First-principles data

With DFT-LDA, we obtain for ordered Sn<sub>0.5</sub>Ge<sub>0.3</sub>Si<sub>0.2</sub> (Cm) (remark: doubtful: the gap is so narrow that the bands may be inverted) a hole mass (harmonic mean over directions) of 0.042 m_e.
With HISS, we obtain for Rb<sub>2</sub>Pd<sub>3</sub>Se<sub>4</sub> (Fmmm) (remark: doubtful) a hole mass (harmonic mean over directions) of 0.984 m_e.